Calculated properties

HfZrMoRh (space group P4mm); SevenNet-0 (machine-learned potential); bulk modulus: 171 GPa
CdHg2ZnS4 (space group Amm2); MACE-MPA-0 (machine-learned potential); bulk modulus: 52 GPa
GaAlB2N4 (space group No. 160); PET-MAD-S 1.6 (machine-learned potential); bulk modulus: 262 GPa
ordered TaW0.5Mo0.5 (space group No. 123); EAM (force field); bulk modulus: 229 GPa
CuAg (space group No. 187); DFT-LDA; bulk modulus: 154 GPa
Ru5Pt (space group No. 187); MACE-MPA-0 (machine-learned potential); bulk modulus: 323 GPa
Ba2AlTaO6 (space group Fm-3m); DFT-LDA; bulk modulus: 190 GPa
TaW5 (space group Cmmm); HISS; bulk modulus: 325 GPa
B2 ScAl (space group Pm-3m); PET-OMAD-S (machine-learned potential); bulk modulus: 74 GPa
Pb3Hf2ZrO9 (space group No. 156); MACE-MPA-0 (machine-learned potential); bulk modulus: 130 GPa
Zn4S2SeTe (space group Cm); DFT-LDA; bulk modulus: 72 GPa
Y2SSe2 (space group No. 71); GGA-PBEsol; bulk modulus: 47 GPa
RhIr7 (space group No. 225); GGA-PBEsol; bulk modulus: 377 GPa
GaY4N5 (space group Imm2); GGA-PBEsol; bulk modulus: 118 GPa
L12-ordered AgCu3; GGA-PBEsol; bulk modulus: 150 GPa
CdSb2 (space group Pna21); DFT-LDA; bulk modulus: 42 GPa